Calculated properties

## rock-salt HgO (space group Fm-3m, cubic), starting from the halite prototype
DFT (LDA) results
spectral reflectance at 589 nm: 31.88 %
index of refraction n for 589 nm light: 2.973
extinction coefficient at 589 nm: 1.294
index of refraction n for 193 nm light: 1.478
extinction coefficient at 193 nm: 1.520
experiment: HgO (yellow, Pnma): refractive index = 2.37

## In6WO12 (space group R-3, rhombohedral), constrained to the Tl6WO12 lattice
evGW0@PBEsol results
calculated minimum direct band gap: 2.292 eV